## MgPt3O8 (magnesium platinum oxide) in R-3m, rhombohedral
r2SCAN+rVV10 results
average Bader volume per Mg atom: 4.8 Å³
average Bader volume per Pt atom: 12.3 Å³
average Bader volume per O atom: 12.2 Å³

## La3PtTe2 in I4/mmm
r2SCAN+rVV10 results
average Bader volume per La atom: 23.8 Å³
average Bader volume per Pt atom: 37.7 Å³
average Bader volume per Te atom: 41.7 Å³

## ZnGaAl4 in Cmcm
r²SCAN results
average Bader volume per Zn atom: 18.3 Å³
average Bader volume per Ga atom: 24.3 Å³
average Bader volume per Al atom: 14.7 Å³

## CaLa2Ta2N6 (calcium lanthanum tantalum nitride) in I4/mmm, tetragonal
r²SCAN results
average Bader volume per Ca atom: 11.9 Å³
average Bader volume per La atom: 19.4 Å³
average Bader volume per Ta atom: 11.1 Å³
average Bader volume per N atom: 15.0 Å³

## SrRhRuO6 (strontium rhodium ruthenium oxide) in P312, trigonal
r²SCAN results
average Bader volume per Sr atom: 17.8 Å³
average Bader volume per Rh atom: 10.6 Å³
average Bader volume per Ru atom: 9.7 Å³
average Bader volume per O atom: 14.2 Å³

## BaMg4Zn2 intermetallic in Cmmm, orthorhombic
r²SCAN results
average Bader volume per Ba atom: 29.2 Å³
average Bader volume per Mg atom: 17.4 Å³
average Bader volume per Zn atom: 38.3 Å³

## Rh5Zn intermetallic in Cmmm, orthorhombic
r²SCAN results
average Bader volume per Rh atom: 14.4 Å³
average Bader volume per Zn atom: 10.3 Å³

## NbV8Mo3 intermetallic in P3m1, trigonal
r²SCAN results
average Bader volume per Nb atom: 15.9 Å³
average Bader volume per V atom: 12.6 Å³
average Bader volume per Mo atom: 18.8 Å³

## Sc2HfCo3 intermetallic in P4/mmm, tetragonal
r²SCAN results
average Bader volume per Sc atom: 10.8 Å³
average Bader volume per Hf atom: 13.9 Å³
average Bader volume per Co atom: 19.4 Å³

## Ba3Pt2Sb4 (barium platinum antimonide) in C2/m, monoclinic
r2SCAN+rVV10 results
average Bader volume per Ba atom: 27.7 Å³
average Bader volume per Pt atom: 27.8 Å³
average Bader volume per Sb atom: 32.8 Å³

## Mg5PtZn4 intermetallic in P4/mmm, tetragonal
r²SCAN results
average Bader volume per Mg atom: 6.1 Å³
average Bader volume per Pt atom: 29.3 Å³
average Bader volume per Zn atom: 27.4 Å³

## Cu6NiGeS8 in F-43m, cubic
r²SCAN results
average Bader volume per Cu atom: 12.9 Å³
average Bader volume per Ni atom: 12.0 Å³
average Bader volume per Ge atom: 13.0 Å³
average Bader volume per S atom: 22.1 Å³

## Sc3Zn intermetallic in P6_3/mmc, hexagonal
r²SCAN results
average Bader volume per Sc atom: 15.8 Å³
average Bader volume per Zn atom: 33.8 Å³

## Sc2Pd9Cu intermetallic in P4/mmm, tetragonal
r²SCAN results
average Bader volume per Sc atom: 9.8 Å³
average Bader volume per Pd atom: 16.8 Å³
average Bader volume per Cu atom: 11.6 Å³

## La2AgZn2 intermetallic in P4/mbm, tetragonal
r²SCAN results
average Bader volume per La atom: 25.6 Å³
average Bader volume per Ag atom: 28.4 Å³
average Bader volume per Zn atom: 21.2 Å³

## Bi2VSe4 (bismuth vanadium selenide) in C2/m, monoclinic
r2SCAN+rVV10 results
average Bader volume per Bi atom: 24.4 Å³
average Bader volume per V atom: 12.5 Å³
average Bader volume per Se atom: 30.2 Å³

## PtRhO4 in I41md
r²SCAN results
average Bader volume per Pt atom: 12.1 Å³
average Bader volume per Rh atom: 10.9 Å³
average Bader volume per O atom: 10.2 Å³

## Mg6MnCrO8 in P4/mmm
r2SCAN+U results
average Bader volume per Mg atom: 4.6 Å³
average Bader volume per Mn atom: 8.9 Å³
average Bader volume per Cr atom: 9.1 Å³
average Bader volume per O atom: 13.8 Å³

## V3Ru4Cu intermetallic in R-3m, rhombohedral
r²SCAN results
average Bader volume per V atom: 9.0 Å³
average Bader volume per Ru atom: 16.7 Å³
average Bader volume per Cu atom: 11.2 Å³

## Sr6Co3ScO12 (strontium cobalt scandium oxide) in P1, triclinic
r2SCAN+U results
average Bader volume per Sr atom: 15.7 Å³
average Bader volume per Co atom: 7.9 Å³
average Bader volume per Sc atom: 8.8 Å³
average Bader volume per O atom: 13.0 Å³

## AlPO4 in P2_1, monoclinic
r²SCAN results
average Bader volume per Al atom: 3.5 Å³
average Bader volume per P atom: 2.7 Å³
average Bader volume per O atom: 19.2 Å³

## Ti2Pd4Pt intermetallic in C2/m, monoclinic
r²SCAN results
average Bader volume per Ti atom: 9.6 Å³
average Bader volume per Pd atom: 16.8 Å³
average Bader volume per Pt atom: 18.5 Å³

## Mg2Au5Zn in Pbam
r²SCAN results
average Bader volume per Mg atom: 5.5 Å³
average Bader volume per Au atom: 22.5 Å³
average Bader volume per Zn atom: 11.9 Å³

## BaCaAgZn intermetallic in Amm2, orthorhombic
r²SCAN results
average Bader volume per Ba atom: 33.2 Å³
average Bader volume per Ca atom: 19.6 Å³
average Bader volume per Ag atom: 40.5 Å³
average Bader volume per Zn atom: 34.4 Å³

## Pr3Pt2 in R-3
r²SCAN results
average Bader volume per Pr atom: 24.1 Å³
average Bader volume per Pt atom: 31.9 Å³

## Cr2RhWO8 (chromium rhodium tungsten oxide) in Cmmm, orthorhombic
r2SCAN+U results
average Bader volume per Cr atom: 7.5 Å³
average Bader volume per Rh atom: 11.2 Å³
average Bader volume per W atom: 8.4 Å³
average Bader volume per O atom: 11.3 Å³

## Sr2YBiO6 (strontium yttrium bismuth oxide) in Pn-3, cubic
r²SCAN results
average Bader volume per Sr atom: 17.5 Å³
average Bader volume per Y atom: 11.9 Å³
average Bader volume per Bi atom: 12.1 Å³
average Bader volume per O atom: 15.2 Å³

## Y5CuPb3 intermetallic in P6_3/mcm, hexagonal
r²SCAN results
average Bader volume per Y atom: 18.2 Å³
average Bader volume per Cu atom: 24.7 Å³
average Bader volume per Pb atom: 42.6 Å³

## HPC-Bi2O3
r²SCAN results
average Bader volume per Bi atom: 18.1 Å³
average Bader volume per O atom: 13.4 Å³

## La2NHTe in I-4m2, tetragonal
r²SCAN results
average Bader volume per La atom: 21.6 Å³
average Bader volume per N atom: 16.7 Å³
average Bader volume per H atom: 8.7 Å³
average Bader volume per Te atom: 41.6 Å³

## Ba2HfO2S2 in I4/mmm, tetragonal
r²SCAN results
average Bader volume per Ba atom: 23.7 Å³
average Bader volume per Hf atom: 11.1 Å³
average Bader volume per O atom: 14.4 Å³
average Bader volume per S atom: 29.9 Å³

## Ca5Si7 in P-62m
r²SCAN results
average Bader volume per Ca atom: 14.8 Å³
average Bader volume per Si atom: 27.9 Å³